Simulation summary

crystal	symmetry	method	remark	E_form [eV per atom]	experimental value
orthorhombic magnesium germanium nitride	Pna2_1, orthorhombic	PET-MAD-S 1.6 (machine-learned potential)	-	-0.77	-
In4Se3S	C2/m	PBE+D3(BJ)	-	-0.50	-
trigonal GaBP2	P3m1, trigonal	PBE	-	-0.14	-
hexagonal MgCo6Si2Ge4	P-6m2, hexagonal	r2SCAN	-	-0.18	-
orthorhombic Nb2VN3	Pmn2_1, orthorhombic	PET-MAD-S 1.6 (machine-learned potential)	-	-1.33	-
monoclinic InGa2Al2AsP4	Cm, monoclinic	r2SCAN	doubtful: it includes the strain energy of another functional's geometry	-0.55	-
HfTi2N3	P-3m1	PET-OMat-S (machine-learned potential)	-	-1.77	-
PbF2	Fm-3m	TPSS	doubtful: it includes the strain energy of another functional's geometry	-2.35	formation enthalpy = -161.6 kcal/mol (β, 298 K)